Computed values

We ran DFT-r2SCAN on HoTmO2(OH)2 (Pm) and found that its volume is 11 Å³/atom.
When CeNdH2Br4 (P-6m2) is calculated with r2SCAN+rVV10, the volume is 24 Å³/atom.
When PdAu3Zn8 (P1) is calculated with DFT-r2SCAN, the volume is 16 Å³/atom.
We ran r2SCAN+rVV10 on RbScSnBr6 (P312) and found that its volume is 37 Å³/atom.
We ran DFT-r2SCAN on Ni2Pd9Zn (P4/mmm) and found that its volume is 14 Å³/atom.
We ran DFT-r2SCAN on Ca3La2Ag9 (C222) and found that its volume is 23 Å³/atom.
We ran DFT-r2SCAN on Li3OsH7 (Cm) and found that its volume is 8 Å³/atom.
We ran r2SCAN+U on Na2BaCrO4 (I-42m) and found that its volume is 15 Å³/atom.
We ran DFT-r2SCAN on Fr2In(IO3)6 (R-3) and found that its volume is 18 Å³/atom.
We ran DFT-r2SCAN on HfZrNiP (P21/m) and found that its volume is 16 Å³/atom.
We ran DFT-r2SCAN on SmTbY2N4 (P2/m) and found that its volume is 15 Å³/atom.
When KAgTcBr6 (P-31c) is calculated with r2SCAN+rVV10, the volume is 32 Å³/atom.